Calculated properties

Within GGA-PBEsol, Au4Li [I4/mmm] (remark: without LO-TO splitting) is found to have an ω_max(Γ) of 387 cm^-1.